DFT results

rev-vdW-DF2 gives CHNH on the mixed nickel/silicon-terminated NiSi (111) surface a net Bader charge on the adsorbate of -1.80 e, a work function change on adsorption (one adsorbate per 1.16 nm²) of -0.40 eV and a highest harmonic wavenumber of the adsorbate of 3370 cm-1.